According to PBEsol on HSE06 geometries, a native nitrogen interstitial in β-Si₃N₄ (charge -2, spin 1/2, about C1 symmetry, nucleus: Si with 5 N at 1.75 to 1.89 Å, 1.83 Å from the atom with the most spin) (remark: this charge is never the stable one; the isotropic part lacks core polarization) has an isotropic HFCC of ²⁹Si of 3.76 MHz and a ²⁹Si anisotropic hyperfine parameter b (with A∥ = a + 2b) of -2.62 MHz.

At the PBEsol on HSE06 geometries level, a gallium–tin defect pair (Ga_Si–Sn_Si) in Si (charge 0, spin 1/2, about C3v symmetry, nucleus: Si with 4 Si at 2.35 to 2.36 Å, 5.94 Å from the atom with the most spin, mean of 3 alike) (remark: probably depends on the cell's size; the isotropic part lacks core polarization) shows an isotropic HFCC of ²⁹Si of -2.83 MHz and a ²⁹Si anisotropic hyperfine parameter b (with A∥ = a + 2b) of -1.53 MHz.

At the HSE06 hybrid DFT level, a boron–gallium defect pair (B_Si–Ga_Si) in quartz (SiO₂) (P3₂21) (charge -1, spin 1/2, about C1 symmetry, nucleus: Si with 4 O at 1.60 to 1.62 Å, 3.56 Å from the atom with the most spin) (remark: the isotropic part lacks core polarization) shows an isotropic HFCC of ²⁹Si of 2.27 MHz and a ²⁹Si anisotropic hyperfine parameter b (with A∥ = a + 2b) of -0.52 MHz.

According to HSE06 hybrid DFT, a carbon–silicon divacancy (V_C–V_Si) in 4H-SiC (4H polytype, charge +1, spin 3/2, on the hexagonal site of C and the hexagonal site of Si, about C3v symmetry, nucleus: Si with 4 C at 1.85 to 1.89 Å, 1.85 Å from the atom with the most spin, mean of 3 alike) (remark: a state with opposed spins is lower; not HSE06's ground state; the isotropic part lacks core polarization) has an isotropic HFCC of ²⁹Si of 10.5 MHz and a ²⁹Si anisotropic hyperfine parameter b (with A∥ = a + 2b) of 0.09 MHz.

At the DD-PBE0 on HSE06 geometries level, an oxygen–hydrogen defect pair (O_N–Hᵢ) in sinoite (Si₂N₂O) (charge -1, spin 1/2, about C1 symmetry, nucleus: Si with 1 O at 1.63 Å and 3 N at 1.73 Å, 4.99 Å from the atom with the most spin) (remark: this charge is never the stable one; the isotropic part lacks core polarization) shows an isotropic HFCC of ²⁹Si of -23.6 MHz and a ²⁹Si anisotropic hyperfine parameter b (with A∥ = a + 2b) of -1.29 MHz.